DFT results

the transition state of the gas-phase protolysis BCl(OH)2 + H2O → B(OH)3 + HCl, singlet path
functional: ωB97X-D3(BJ)
magnitude of the imaginary frequency: 470 cm-1
total Hirshfeld charge on the first reactant's atoms: -0.24 e

Si-site vacancy in the interface region of Al₂O₃ on a 4H-SiC(0001) substrate, 4.0 Å into the 4H-SiC from interface 2, the C face, (000-1), of 4H-SiC against Al2O3, at a site bonded to 4 C
functional: HSE
remark: one site in one model; the defect moves or rebonds away from this site; involves a charge that breaks a bond of the interface's own
net spin moment (charge state 0): 0.00 μB
shortest distance across the vacancy, C-C (charge state 0): 1.40 Å